wurtzite GaN, Al-vacancy pair (Al_Ga–Va_Ga), charge -1, spin 1, about C1 symmetry, nucleus: N with 3 Ga at 1.86 to 1.87 Å, 3.47 Å from the atom with the most spin / HSE06 / isotropic ¹⁴N hyperfine coupling a 4.20 MHz / axial ¹⁴N hyperfine coupling b (A∥ = a + 2b) 1.80 MHz / quadrupole coupling eQVzz/h of ¹⁴N -1.77 MHz / field-gradient asymmetry η 0.09 / net spin on the atom (in its Voronoi cell) 0.071 electrons / net s spin on the atom (in its PAW sphere) 0.004 electrons
β-Si3N4, H-H pair (H_i–H_i), charge -1, spin 1/2, about Cs symmetry, nucleus: N with 3 Si at 1.71 to 1.75 Å, 1.75 Å from the atom with the most spin, mean of 2 alike, the higher in isotropic coupling's size of 2 such / DD-PBE0 on HSE06 geometries (remark: this charge is never the stable one) / isotropic ¹⁴N hyperfine coupling a 40.7 MHz / axial ¹⁴N hyperfine coupling b (A∥ = a + 2b) 1.36 MHz / quadrupole coupling eQVzz/h of ¹⁴N -2.15 MHz / net spin on the atom (in its Voronoi cell) 0.059 electrons
Si2N2O [Cmc21], vacant N site, charge +2, spin 1/2, about C1 symmetry, nucleus: N with 3 Si at 1.68 to 1.75 Å, 3.21 Å from the atom with the most spin / PBEsol on HSE06 geometries (remark: this charge is never the stable one) / isotropic ¹⁴N hyperfine coupling a 8.05 MHz / axial ¹⁴N hyperfine coupling b (A∥ = a + 2b) 5.08 MHz / quadrupole coupling eQVzz/h of ¹⁴N -1.59 MHz / net spin on the atom (in its Voronoi cell) 0.096 electrons
wurtzite AlN, P incorporated on the Al sublattice, charge +1, spin 1/2, about Cs symmetry, nucleus: N with 1 P at 1.75 Å and 3 Al at 1.93 to 1.98 Å, 1.75 Å from the atom with the most spin, mean of 2 alike / PBEsol on HSE06 geometries (remark: this charge is never the stable one) / isotropic ¹⁴N hyperfine coupling a 55.8 MHz / axial ¹⁴N hyperfine coupling b (A∥ = a + 2b) 4.03 MHz / quadrupole coupling eQVzz/h of ¹⁴N 2.13 MHz / net spin on the atom (in its Voronoi cell) 0.104 electrons